Simulation summary

Compound & Symmetry & Case & Method & Remark & Result \\
\hline
SiC & P63mc & 4H polytype, in shear on (10-11) along [-12-10], other stresses relaxed & RPBE & - & shear force per unit deformed area at 1.4% shear strain 2.60 GPa; shear force per unit deformed area at 3.5% shear strain 6.48 GPa; shear force per unit deformed area at 7% shear strain 12.7 GPa; shear force per unit deformed area at 10.5% shear strain 18.5 GPa; shear force per unit deformed area at 14% shear strain 23.7 GPa; shear force per unit deformed area at 17.5% shear strain 28.2 GPa \\
*SiI$_3$CH$_3$ → *SiI$_2$CH$_3$ + *I on C54-TiSi$_2$(111) (Si-terminated) & - & - & harmonic transition-state theory on RPBE//rev-vdW-DF2 & the reactant is unbound in this method, so this means little & log10 of the forward rate coefficient in s⁻¹ at 200 °C 9.1; log10 of the forward rate coefficient in s⁻¹ at 300 °C 9.7; log10 of the forward rate coefficient in s⁻¹ at 400 °C 10.2 \\
the gas-phase dissociation BH2F → BHF + H & - & - & ωB97M-V//ωB97X-D3(BJ) & not checked against measurements & bond dissociation energy (BDE) at 0 K 4.49 eV \\
bare (110) face of RuAl & - & C atom (bonded to 3 H and Si; one of 4 alike) of intact adsorbed SiMe4, coverage = 1.00/nm2 & r2SCAN ΔSCF on r2SCAN+rVV10 geometries & not checked against measurements; the hole is probably overscreened in this small cell; a charge-transfer final state, so the main line may lie higher & core-level C 1s binding-energy shift (relative to C bonded to 3 H and Si in gaseous SiMe4, after adding the adsorbate-free surface's work function) -0.08 eV; final-state (screening) part of the C 1s shift (relative to C bonded to 3 H and Si in gaseous SiMe4, after adding the adsorbate-free surface's work function) -0.98 eV \\
rutile GeO$_2$ & P4$_2$/mnm, no. 136 & N$_{\mathrm{i}}$ center, ground-state configuration along the migration path & GGA-PBEsol & not checked against measurements & lowest eigenvalue of the elastic dipole tensor in charge state +1, with the Fermi level at the VBM (positive for lattice expansion) 3.2 eV; intermediate principal value of the force dipole tensor (elastic dipole, positive for dilation of the crystal) in the +1 charge state, E$_F$ at the valence band top 19.4 eV; highest elastic dipole principal value for the defect with charge +1, Fermi level at the top of the valence band (expansion positive) 31.3 eV \\
subsurface N interstitial in Ru(0001) & - & adsorbate density 10.5 N nm⁻² (6/cell), lowest-energy subsurface position of the weakest-bound atom for depths down to 2.15 Å, remaining adsorbates on the surface & rev-vdW-DF2 & - & N vib. freq. (fixed host, min. of 3 modes) 585 cm⁻¹; ν$_{mid}$(N) (middle of 3 modes, fixed host) 593 cm⁻¹; highest of the three vibrational frequencies of N (host atoms fixed) 773 cm⁻¹ \\
F-terminated wurtzite ZnO(10-10) with 11.9 F/nm² & - & ligand transfer F* + Al(C2H5)3 → C2H5* + AlF(C2H5)2, which hands C2H5 to a top Zn atom (originally bonded to 4 F and 1 O), lateral cell area of 1.34 nm² & RPBE//r2SCAN+rVV10 & not checked against measurements; the surface is metastable, as it has a lower form & overall reaction energy, separated reactants to separated products -0.32 eV \\
antiparallel bilayer of HfS2 on H-MoTe2 midway between AbA BaC and AbA CbA stacking & - & bottom-up stacking notation, uppercase anions, strained into a commensurate 1×1 cell & HSE06-D3(BJ) on r2SCAN+rVV10 geometries & not checked against measurements & potential step (top vacuum minus bottom vacuum) -72.9 mV \\
reaction IrO$_2$H$_2$(g) + e⁻ → IrO$_2$H⁻(g) + H(g) & - & - & ωB97M-V//ωB97X-D3(BJ) & not checked against measurements & thermochemical threshold at 0 K -0.17 eV \\
reaction Ir(Me-amd)(CO)2* + O* → Ir(Me-amd)(CO)* + CO2* on Ir(111) & - & Me-amd: N,N'-dimethylacetamidinate & optB88-vdW//rev-vdW-DF2 & this method puts whole depositions too far uphill & energy of reaction with all species adsorbed separately 0.39 eV \\
alpha-Al2O3 & R-3c & interstitial Rh, net spin 2 μB at charge +1 and 1 μB at charge 0 & HSE06 & the carrier changes its orbital on the way; such barriers missed their lab check, and real ones can be far lower & Marcus barrier height for electron trapping at the defect with charge +1 0.02 eV; Marcus barrier for hole capture in charge state 0 1.45 eV \\
the aqueous cleavage of the Si-Si bond of Si(OH)-Si at a corner of a ten-atom cage cut from silicon and capped with H, as on a (111) face (a cluster model of silicon) by OH⁻ & - & 3 further explicit waters, etchant at 1 mol/L, direct path with no adduct & PBE0-D3(BJ)/SMD//B3LYP-D4 & this method missed its lab check; the change with temperature is unreliable; a lower path may exist & base-10 logarithm of the per-bond Eyring rate in s⁻¹ at 80 °C and an etchant concentration of 1 mol L⁻¹ -0.5 \\
aqueous cleavage of the Si-H bond of Si(SiH3)3-H (a cluster model of silicon) by acid hydrolysis with H3O⁺ & - & 3 more waters included explicitly, 1 mol dm⁻³ etchant, proceeds directly with no adduct & r2SCAN-D4/SMD//B3LYP-D4 & this method missed its lab check; probably too high, as the hydronium must stay beside the bond & free energy of the pre-reaction complex with respect to the isolated reactants at 25 °C 36.1 kJ/mol; transition-state Gibbs energy with respect to the separated reactants at 25 °C (Si-O bond forming, Si-H bond breaking, 3 hydrogen transfers) 125.3 kJ/mol; ΔG$_{PC}$ relative to isolated reactants (T = 25 °C) 2.0 kJ/mol \\
the gas-phase reaction ZnCl(Me-amd) → ZnCl + Me-amd & - & Me-amd: N,N'-dimethylacetamidinato & ωB97M-V//PBE0-D3(BJ) & not checked against measurements; unsure, as CCSD(T) disagrees & bond dissociation enthalpy, ΔH_298 358.1 kJ/mol; Gibbs energy change on reaction at 298 K and 1 bar 309 kJ/mol; Gibbs energy change on reaction at 500 K and 1 bar 274 kJ/mol; Gibbs energy change on reaction at 700 K and 1 bar 239 kJ/mol \\
non-crystalline HfO$_2$ with 6.7 surface OH groups per square nanometer & - & reaction O-[C3H9Si]* + Ru(EtCp)2 → O-Ru(EtCp)* + [C3H9Si]EtCp (Ru(EtCp)2 = bis(ethylcyclopentadienyl)ruthenium) at a full inhibitor layer of (dimethylamino)trimethylsilane (bound by SiMe3(NMe2) + H* → SiC3H9* + C2H7N; 2.5 per nm²), surface cell area 1.19 nm², p = 10 Pa & transition-state theory on HSE06-D3(BJ)//r2SCAN+rVV10 & not checked against measurements; from a constrained structure, not a true saddle; one patch of a glass that a learned potential made; the final products' energy is unknown; with estimated vibrations & log10(net TOF / s⁻¹) at 150 °C, without competing reactions -53.9; log10(net TOF / s⁻¹) at 250 °C, without competing reactions -44.0; log10(net TOF / s⁻¹) at 350 °C, without competing reactions -37.2 \\
H⁺ + CF$_3$CFCH + 2e⁻ channel in electron ionization of gaseous CF$_3$CF=CH$_2$ & - & parent molecule: 2,3,3,3-tetrafluoropropene & PBE0-D3(BJ)//ωB97X-D3(BJ) & - & thermochemical threshold at 0 K 18.43 eV \\
gaseous IrF4 & - & - & ωB97M-V//PBE0-D3(BJ) & - & multiplicity of the most stable spin state 4 \\
hydroxylated anatase-phase TiO$_2$(001) at a terminal OH density of 4.7 nm⁻² & - & etch step HBr(g) → Br (on 1 Ti) + H (on 1 O) (HBr splitting its H-Br bond, starting over Ti and O), lateral cell area of 1.28 nm² & rev-vdW-DF2//r2SCAN+rVV10 & not checked against measurements; other bonds change too & energy of reaction ΔE$_r$ for the same dissociation to the most energetically favorable product found (referenced to separated reactants, bonding not necessarily as written) -0.47 eV \\
ZnGaInO$_4$ & P2/m, no. 10 & O$_{\mathrm{i}}$-Si$_{\mathrm{Ga}}$, Ga and Zn ordered in rows, charge 0, spin 1/2, about C1 symmetry, nucleus: Zn with 5 O at 2.00 to 2.28 Å, 2.36 Å from the atom with the most spin & r2SCAN on HSE06 geometries & this charge is never the stable one; the isotropic part lacks core polarization & ⁶⁷Zn isotropic hyperfine interaction A$_{iso}$ -9.53 MHz; axial component (A∥ − A$_{iso}$)/2 of the ⁶⁷Zn hyperfine tensor 1.98 MHz \\
conversion of adsorbed H$_2$O and adsorbed chlorine into adsorbed HCl and adsorbed OH on Co/Si-terminated CoSi$_2$(110) & - & - & harmonic transition-state theory on RPBE//rev-vdW-DF2 & - & log₁₀(k$_1$/s⁻¹), forward step, per site with θ = 1 for each adsorbed reactant, T = 200 °C 8.3; log₁₀(k$_1$/s⁻¹), forward step, per site with θ = 1 for each adsorbed reactant, T = 300 °C 8.9; log₁₀(k$_1$/s⁻¹), forward step, per site with θ = 1 for each adsorbed reactant, T = 400 °C 9.3; log10 of the reverse rate coefficient in s⁻¹ per surface site at 300 °C, for unit coverages of the reacting species 11.1 \\
reaction Al(EtCp)Cl2* → Al(EtCp)Cl* + Cl* on Al/Ir-terminated IrAl(110) & - & - & optB88-vdW//rev-vdW-DF2 & the same calculation in rev-vdW-DF2 missed its lab check & forward activation barrier from the adsorbed reactant 0.45 eV; E$_{TS}$ − E(gas-phase reactant) -2.51 eV \\
V$_3$B$_4$ & Immm, no. 71 & monocrystalline with (100) top facet, current flow in the plane of that facet and normal to [010], zero surface specularity & r2SCAN + a Boltzmann size-effect model & not checked against measurements; its bulk resistivity comes from a calculation that missed its lab check & film resistivity ρ at t = 5 nm, T = 295 K 20.7 uOhm cm; film resistivity ρ at t = 10 nm, T = 295 K 15.6 uOhm cm; film resistivity ρ at t = 20 nm, T = 295 K 12.9 uOhm cm \\
amorphous Si3N4 with 4.3 NH2 and 4.3 NH per nm² & - & MoO2Cl2 adsorbed on a full inhibitor layer of butylamine (bound by BuNH2 → C4H11N*; 1.7 per nm²), less one molecule per cell,, 1.16 nm² cell & r2SCAN+rVV10 & one patch of a glass that a learned potential made; the slab has a lower form & minimum O(molecule)–H(surface) distance 1.81 Å; minimum Mo(molecule)–N(surface) distance 2.25 Å; height of the precursor's Mo relative to the undisturbed layer's topmost non-H atom -1.4 Å; Bader charge of the adsorbate -0.27 e \\
α-quartz SiO$_2$ & P3$_2$21, no. 154 & Na$_{\mathrm{i}}$-C$_{\mathrm{Si}}$, charge +1, atom: Na with 6 O at 2.18 to 2.49 Å and 1 C at 2.72 Å, part of the defect & r2SCAN ΔSCF & such values missed their lab check, which had only other elements & Na 1s binding energy minus that of interstitial sodium in charge state +1 -0.16 eV; Na 1s initial-state CLS vs. Na_i (q = +1) -0.16 eV; core-hole screening contribution to the Na 1s binding-energy shift with respect to the sodium interstitial with charge +1 0.00 eV \\